| compound | symmetry | theory | result |
|---|---|---|---|
| orthorhombic Ag<sub>5</sub>Au<sub>6</sub>Ga | Immm | r²SCAN | electric field gradient V<sub>zz</sub> at Ga -1.37 ×10²¹ V/m²; gallium electric field gradient (EFG) asymmetry parameter 0.20; absolute value of the nuclear quadrupole coupling constant of gallium 5.68 MHz; highest nuclear quadrupole resonance frequency of gallium 2.86 MHz |
| SrRh6Sn6 | Immm | r²SCAN | electric field gradient V<sub>zz</sub> at Sr -3.85 ×10²¹ V/m²; strontium electric field gradient (EFG) asymmetry parameter 0.02; absolute value of the nuclear quadrupole coupling constant of strontium 28.4 MHz; highest nuclear quadrupole resonance frequency of strontium 4.73 MHz |